Simulation summary

- ZrLiSi (P-6m2): DFT-PBEsol K_0 105 GPa
- PdPt3Ni4Ge2Si2 (I4mm, No. 107): DFT-PBEsol K_0 215 GPa
- Ti2PtPd (P4/mmm, No. 123): MACE-MPA-0 (machine-learned potential) K_0 175 GPa
- LaYPt2B2N2 (P4mm): PET-OMat-S (machine-learned potential) K_0 175 GPa
- Hg4Te3Se (Pm): PET-OMat-S+D3(BJ) (machine-learned potential) K_0 25 GPa
- CoGeSi (F-43m, No. 216): N12 K_0 163 GPa
- HfGeN2O (I4mm): SevenNet-0 (machine-learned potential) K_0 136 GPa
- ScGa3Al2N6 (P-4m2): DFT-PBEsol K_0 183 GPa
- Pb2HfTiSe6 (P-1, No. 2): PET-MAD-S 1.6 (machine-learned potential) K_0 23 GPa
- In4GaP5 (I-4, No. 82): MACE-MPA-0 (machine-learned potential) K_0 71 GPa
- Hf2SnSiO8 (Cmm2, No. 35): PET-OMat-S (machine-learned potential) K_0 210 GPa
- AgPdP (F-43m, No. 216): DFT-PBEsol K_0 138 GPa
- YScZn6 (P4/mmm, No. 123): MACE-MPA-0 (machine-learned potential) K_0 71 GPa
- Ta4Rh3Au (I4/mmm, No. 139): DFT-PBEsol K_0 252 GPa
- ZnCdHg2SeTe3 (Pmm2): DFT-PBEsol K_0 45 GPa
- AuCd2AlSe4 (I-42m, No. 121): N12 K_0 56 GPa